DFT results

compound  symmetry  theory  formation energy referenced to the C2/m phases of SrMg₅Te₆ and SrMg₅Se₆ [meV per atom]
monoclinic Mg₅Se₄SrTe₂  #5  DFT-HSE06  25.65